Simulation summary

formula, space group, expt., theory, result
LaRhS, P213, -, DFT-PBE, ΔH_f -1.26 eV/atom
SrGa₂S₄ (strontium gallium sulfide), "Cccm, No. 66", "SrGa2S4 (orthorhombic, Fddd): band gap = 4.4 eV", DFT-HSE06, calculated band gap 3.86 eV